Computed values

- Ru in P63/mmc, free-standing 1.07 nm thick (0001) film, 5 atomic layers, with 7.9 N atoms/nm² adsorbed in an ordered layer on the top face: DFT (r2SCAN) relaxed interlayer distance between layers 1 and 2 from the top 2.130 angstrom, relaxed interlayer distance between layers 2 and 3 from the top 2.171 angstrom, relaxed interlayer distance between layers 3 and 4 from the top 2.130 angstrom
- scission of the Si-N bond of Si(OH)$_2$F-NHSiH$_3$ (a Si3N4 model cluster) by HF$_2$⁻ in aqueous solution, microsolvated by 3 extra waters, 1 mol/L etchant, associative route: LC-ωPBE-D3(BJ)/SMD//B3LYP-D4 (remark: this method missed its lab check) ΔG(separated reactants → reactant complex) at 25 °C 12.7 kJ mol⁻¹, ΔG‡(TS1) vs. separated reactants (Si–F formation + H transfer, 25 °C) 40.9 kJ mol⁻¹, G$_{rel}$ of the 1st intermediate (adduct, T = 25 °C, referenced to separated reactants) 12.9 kJ mol⁻¹, ΔG(separated reactants → TS2) at 25 °C with 2 H transfers in TS2 28.7 kJ mol⁻¹, relative free energy at 25 °C of the adduct formed as the second intermediate, with the sum of the isolated reactants set to zero -3.4 kJ mol⁻¹, relative Gibbs energy of TS3 (Si-N scission, 25 °C, separated reactants = 0) 1.8 kJ mol⁻¹
- a-InGaZnO (In:Ga:Zn = 1:4:1), O atom (bonded to 3 Ga; 3.96 Å from the defect) at an O vacancy (charge 0; the missing O was bonded to 1 In and 2 Ga; nearest metals Ga at 1.3 Å, Ga at 1.7 Å, In at 2.5 Å, Ga at 3.1 Å and Ga at 3.4 Å): DFT (r2SCAN) (remark: such values missed their lab check; a learned potential made the glass) electric quadrupole coupling constant C_Q of the O-17 nucleus 4.98 MHz, η$_Q$ 0.58
- SiH$_2$ on the bare p(2×2)-reconstructed Si(100) surface with buckled dimers, undissociated, 0.85 molecules/nm²: rev-vdW-DF2//r2SCAN+rVV10 (remark: the same calculation in r2SCAN+rVV10 missed its lab check) E$_{ads}$ (negative for stable adsorption) -3.30 eV
- bare (100) face of TiN, reaction [C2H3O2]* + WF6 → F* + [C2H3O2]WF5* at a full inhibitor layer of acetic acid (bound by AcOH → C2H3O2* + ½ H2; 5.6 per nm²), 1.78 nm² supercell: r2SCAN+rVV10 (remark: not checked against measurements; an unconfirmed saddle; its electronic state is in doubt; the adsorbed precursor is ionized, so this holds only at about one per cell) E$_a$ from the adsorbed state 0.61 eV
- aqueous [Cu(CH3S)(H2O)2], distorted T-shaped, singlet, ligand bound by 1 thiol S; ligand, in any protonation state: methanethiolate: ωB97M-V/SMD//B3LYP-D4 with no outer waters IAO net charge q(Cu) 0.62 e, intrinsic atomic orbital charge on the methanethiolate ligand -0.73 e, mean q$_{IAO}$ per H₂O ligand 0.06 e, intrinsic atomic orbital (IAO) charge of the most positive hydrogen 0.437 e
- substitutional Nb atom occupying the Li site at the (11$\bar{2}$0) wall between 180° domains in R3c LiTaO$_3$, Y wall, defect charge +4, fractional position (0.25, 0.25, 0.25) in the non-polar parent's rhombohedral cell, areal density one defect per 81 Å²: PBEsol on r2SCAN+rVV10 geometries (remark: not checked against measurements; the periodic cell distorts the wall's potential step; uncorrected for its images' field, which can attract the wall) defect–domain-wall binding energy (positive = attractive) 0.036 eV, abs(E$_{domain}$ 1 − E$_{domain}$ 2) of the defect 0.000 eV
- beta-Ga2O3 in C2/m, interstitial C, net spin 0 μB at charge 0 and 1 μB at charge -1, in a metastable form at charge 0: HISS (remark: a lower electronic state was found; such values missed their lab check) lattice relaxation energy in charge state 0, starting from the relaxed structure of charge state -1 2.01 eV
- wurtzite AlN in P63mc, As on Al's site, with the pure elements as reservoirs: r2SCAN with HSE06 band edges (remark: not checked against measurements) energy of defect formation with the Fermi level at the gap centre 5.76 eV, preferred defect charge q with the electron chemical potential at mid-gap 2 e
- rutile-phase TiO$_2$ with 1 substitutional Te on the Ti sublattice per 8-formula-unit supercell, stress-free, space group C2/m, the ideal rutile cell's axes a ≤ b: DFT (LDA) (remark: the same calculation in r2SCAN+rVV10 missed its lab check; functionals disagree on whether it's polar; undoped rutile TiO2 comes out much too soft) a-axis soft-mode frequency 83 cm^-1, frequency of the b-polarised soft phonon 83 cm^-1, frequency of the soft mode polarized along c 83 cm^-1
- dissociation of adsorbed CH$_3$CH(CH$_3$)CH$_3$ into CH$_3$C(CH$_3$)CH$_3$* and H* on Si-terminated t-WSi$_2$(112) (tetragonal): r2SCAN+rVV10//rev-vdW-DF2 (remark: the same calculation in rev-vdW-DF2 missed its lab check) E$_a$ from the adsorbed reactant 1.32 eV, saddle-point energy with respect to the gaseous reactant 0.92 eV
- isolated neutral Al–Mo atom pair, lowest state found, V(r)/(Z_1Z_2e²/4πε_0r): scalar-relativistic r2SCAN (remark: not checked against measurements) screening function at an interatomic distance of 0.2 Å 0.257, screening function at an interatomic distance of 0.25 Å 0.197, screening function at an interatomic distance of 0.3 Å 0.154, screening function at an interatomic distance of 0.35 Å 0.124, screening function at an interatomic distance of 0.4 Å 0.102, screening function at an interatomic distance of 0.45 Å 0.0840
- the reaction Al(CH3CH(CH2)CH3)2I* → Al(CH3CH(CH2)CH3)I* + CH3CH(CH2)CH3* on Al-terminated γ-TiAl(110): harmonic transition-state theory on r2SCAN+rVV10//rev-vdW-DF2 (remark: the same calculation in rev-vdW-DF2 missed its lab check on barriers; the slab's lower magnetic state isn't used) decadic logarithm of the forward rate coefficient in s⁻¹ at 200 °C 12.2, decadic logarithm of the forward rate coefficient in s⁻¹ at 300 °C 12.2, decadic logarithm of the forward rate coefficient in s⁻¹ at 400 °C 12.3, log10(k$_{rev}$/s⁻¹) at 300 °C, per site at unit coverages 10.4, log10 of the reactive sticking coefficient at 300 °C 0.0
- gas-phase electron-impact reaction e + Zn(OAc) → Zn + OAc⁺ + 2e with rearrangement of the cation: r2SCAN-D4//ωB97X-D3(BJ) (remark: not checked against measurements) thermochemical threshold at 0 K 9.99 eV
- amorphous In-Ga-Zn oxide (In:Ga:Zn = 2:1:1), In atom (bonded to 6 O at 2.14 to 2.28 Å), defect-free, quenched sample 2: r2SCAN with semicore states (remark: such values missed their lab check, which had only other elements; a learned potential made the glass) C_Q(¹¹⁵In) 144 MHz
- Ir(111), with a quarter layer of O in fcc hollows (2×2), C atom (bonded to 3 H and C; one of 3 alike) of intact adsorbed GaEt3, coverage 0.98 per nm²: RPBE ΔSCF on r2SCAN+rVV10 geometries (remark: not checked against measurements; at best metastable, as a reacted form is lower) C 1s XPS chemical shift from C bound to 3 H and one C in gas-phase Ga(C2H5)3, with the work function of the surface before adsorption added -1.39 eV